Computed values

* C replacing O, plus added F, near the interface of an amorphous SiO2 layer on amorphous InGaZnO4, in the amorphous InGaZnO4, 1.7 Å away from interface 1: DFT-HSE06 (remark: one site in one model; includes a wider rearrangement of the stack; an unsure charge correction; its depth differs with its charge; not checked against measurements) binding energy (positive if bound) relative to interstitial F 5.1 Å into the amorphous InGaZnO4 (Fermi level at the VBM of amorphous InGaZnO4) 0.40 eV, binding energy (positive if bound) relative to interstitial F 5.1 Å into the amorphous InGaZnO4 (Fermi level at mid-gap of amorphous InGaZnO4) 0.40 eV, binding energy (positive if bound) relative to interstitial F 5.1 Å into the amorphous InGaZnO4 (Fermi level at the CBM of amorphous InGaZnO4) 0.40 eV